Simulation summary

Zr2Ti2CrN5 in R3m, neutral point defect Zr_Cr, 40-atom cell, μ_i = μ_i(pure element)
functional: DFT-r2SCAN
formation energy E_f: -1.95 eV

Zn3AsBr2I in Pm, neutral Br vacancy (3-fold site), 28-atom cell, from the pure elements
functional: WC
remark: doubtful: it includes the strain energy of another functional's geometry
formation energy E_f: 3.71 eV